r2SCAN gives CeMnAsO (space group P4/nmm, no. 129) a field gradient Vzz (Mn) of 1.90 ×10²¹ V/m², a field gradient's asymmetry (Mn) of 0.34, a quadrupole coupling size (Mn) of 15.1 MHz, a highest NQR line (Mn) of 4.44 MHz, a field gradient Vzz (As) of -2.90 ×10²¹ V/m² and a field gradient's asymmetry (As) of 0.14.
GW (G0W0 from r2SCAN) predicts that CaO2 (calcium dioxide) (space group Immm, no. 71) has a theoretical band gap of 5.51 eV.